First-principles data

In/Rh(111) (single adatom, B step, triangular microfacet) was studied in transition-state theory on RPBE with PBEsol's prefactor (remark: the same calculation in r2SCAN+rVV10 missed its lab check on barriers; only a scale, as the barrier is under 3 kT), where its on-terrace surface-diffusion hopping rate per path at 25 °C equals 1.8e+11 s⁻¹, its on-terrace surface-diffusion hopping rate per path at 100 °C equals 2.6e+11 s⁻¹, its on-terrace surface-diffusion hopping rate per path at 250 °C equals 4.1e+11 s⁻¹ and its on-terrace surface-diffusion hopping rate per path at 400 °C equals 5.2e+11 s⁻¹.